First-principles data

| compound | space group | theory | result |
|---|---|---|---|
| PdPt₂Al₂ | No. 127 | r2SCAN | Bader volume averaged over Pd sites 17.8 Å3; Bader volume averaged over Pt sites 23.2 Å3; Bader volume averaged over Al sites 5.0 Å3 |
| Ca2Pt4P3 | I-4m2 | r2SCAN | Bader volume averaged over Ca sites 12.6 Å3; Bader volume averaged over Pt sites 22.0 Å3; Bader volume averaged over P sites 15.8 Å3 |
| Cu₂AgSn | No. 225 | r2SCAN | Bader volume averaged over Cu sites 13.1 Å3; Bader volume averaged over Ag sites 16.9 Å3; Bader volume averaged over Sn sites 19.4 Å3 |
| LaSnSe | No. 129 | r²SCAN+rVV10 | Bader volume averaged over La sites 22.3 Å3; Bader volume averaged over Sn sites 30.8 Å3; Bader volume averaged over Se sites 31.5 Å3 |
| Ag₅Mn₂F₁₂ | No. 12 | r²SCAN+U | Bader volume averaged over Ag sites 18.5 Å3; Bader volume averaged over Mn sites 7.7 Å3; Bader volume averaged over F sites 13.8 Å3 |
| GdPS | Pnma | r2SCAN | Bader volume averaged over Gd sites 16.1 Å3; Bader volume averaged over P sites 21.1 Å3; Bader volume averaged over S sites 24.5 Å3 |
| wurtzite BeO | No. 186 | r2SCAN | Bader volume averaged over Be sites 1.4 Å3; Bader volume averaged over O sites 12.3 Å3 |
| Ca₃(BO₃)₂ | No. 2 | r2SCAN | Bader volume averaged over Ca sites 11.7 Å3; Bader volume averaged over B sites 1.5 Å3; Bader volume averaged over O sites 14.9 Å3 |
| La₅Ni₂Ga₃ | No. 63 | r2SCAN | Bader volume averaged over La sites 26.5 Å3; Bader volume averaged over Ni sites 17.5 Å3; Bader volume averaged over Ga sites 27.2 Å3 |
| Tl₄AgPu₃S₈ | No. 166 | r²SCAN+rVV10 | Bader volume averaged over Tl sites 29.2 Å3; Bader volume averaged over Ag sites 19.1 Å3; Bader volume averaged over Pu sites 19.3 Å3; Bader volume averaged over S sites 26.9 Å3 |
| Rb₂PbCdCl₆ | No. 225 | r²SCAN+rVV10 | Bader volume averaged over Rb sites 32.6 Å3; Bader volume averaged over Pb sites 22.3 Å3; Bader volume averaged over Cd sites 15.2 Å3; Bader volume averaged over Cl sites 34.8 Å3 |
| K₃PaBr₆ | No. 14 | r²SCAN+rVV10 | Bader volume averaged over K sites 22.2 Å3; Bader volume averaged over Pa sites 23.5 Å3; Bader volume averaged over Br sites 44.9 Å3 |
| TiVC | No. 156 | r2SCAN | Bader volume averaged over Ti sites 10.7 Å3; Bader volume averaged over V sites 13.2 Å3; Bader volume averaged over C sites 11.7 Å3 |
| alpha-CrF₄ | No. 136 | r²SCAN+U+rVV10 | Bader volume averaged over Cr sites 6.5 Å3; Bader volume averaged over F sites 13.2 Å3 |
| Y₄CAs | No. 15 | r²SCAN+rVV10 | Bader volume averaged over Y sites 24.1 Å3; Bader volume averaged over C sites 22.0 Å3; Bader volume averaged over As sites 35.4 Å3 |
| SnVSe₂ | No. 187 | r2SCAN | Bader volume averaged over Sn sites 29.3 Å3; Bader volume averaged over V sites 10.2 Å3; Bader volume averaged over Se sites 25.4 Å3 |
| Mn2Pd6Sn | P-1 | r2SCAN | Bader volume averaged over Mn sites 11.2 Å3; Bader volume averaged over Pd sites 16.8 Å3; Bader volume averaged over Sn sites 15.7 Å3 |
| Sr₄SnTe₅ | No. 139 | r²SCAN+rVV10 | Bader volume averaged over Sr sites 20.4 Å3; Bader volume averaged over Sn sites 28.0 Å3; Bader volume averaged over Te sites 50.3 Å3 |
| TbBi₂O₄Br | No. 123 | r2SCAN | Bader volume averaged over Tb sites 13.4 Å3; Bader volume averaged over Bi sites 20.2 Å3; Bader volume averaged over O sites 13.3 Å3; Bader volume averaged over Br sites 32.9 Å3 |
| TiNb₂Ir₉ | No. 123 | r2SCAN | Bader volume averaged over Ti sites 8.4 Å3; Bader volume averaged over Nb sites 10.9 Å3; Bader volume averaged over Ir sites 16.2 Å3 |
| Y3In11 | Immm | r2SCAN | Bader volume averaged over Y sites 19.5 Å3; Bader volume averaged over In sites 27.6 Å3 |
| Rb₃SbH₂ | No. 2 | r²SCAN+rVV10 | Bader volume averaged over Rb sites 32.2 Å3; Bader volume averaged over Sb sites 61.5 Å3; Bader volume averaged over H sites 16.5 Å3 |
| CaEu₂NbO₆ | No. 14 | r2SCAN | Bader volume averaged over Ca sites 11.1 Å3; Bader volume averaged over Eu sites 16.5 Å3; Bader volume averaged over Nb sites 8.8 Å3; Bader volume averaged over O sites 13.9 Å3 |
| CdNpF₆ | No. 225 | r²SCAN+U | Bader volume averaged over Cd sites 14.5 Å3; Bader volume averaged over Np sites 17.0 Å3; Bader volume averaged over F sites 17.6 Å3 |
| Ca2SnN | P21/m | r2SCAN | Bader volume averaged over Ca sites 14.3 Å3; Bader volume averaged over Sn sites 42.1 Å3; Bader volume averaged over N sites 20.8 Å3 |
| BaAu₄Al₈Ge | No. 99 | r2SCAN | Bader volume averaged over Ba sites 24.8 Å3; Bader volume averaged over Au sites 37.4 Å3; Bader volume averaged over Al sites 8.6 Å3; Bader volume averaged over Ge sites 30.4 Å3 |
| CsSnBrF₂ | No. 8 | r²SCAN+rVV10 | Bader volume averaged over Cs sites 35.4 Å3; Bader volume averaged over Sn sites 24.5 Å3; Bader volume averaged over Br sites 40.1 Å3; Bader volume averaged over F sites 16.5 Å3 |
| Bi₃In₃S₈ | No. 166 | r²SCAN+rVV10 | Bader volume averaged over Bi sites 22.2 Å3; Bader volume averaged over In sites 21.1 Å3; Bader volume averaged over S sites 30.0 Å3 |
| Sr₂Ni₃ZnGe₄ | No. 115 | r2SCAN | Bader volume averaged over Sr sites 17.3 Å3; Bader volume averaged over Ni sites 15.8 Å3; Bader volume averaged over Zn sites 15.3 Å3; Bader volume averaged over Ge sites 20.1 Å3 |
| Lu2Ti4O11 | C2/c | r2SCAN | Bader volume averaged over Lu sites 12.0 Å3; Bader volume averaged over Ti sites 6.9 Å3; Bader volume averaged over O sites 13.2 Å3 |
| ScTe5 | Cmcm | r²SCAN+rVV10 | Bader volume averaged over Sc sites 11.5 Å3; Bader volume averaged over Te sites 37.6 Å3 |
| TaAsO₄ | No. 7 | r2SCAN | Bader volume averaged over Ta sites 9.5 Å3; Bader volume averaged over As sites 13.3 Å3; Bader volume averaged over O sites 13.7 Å3 |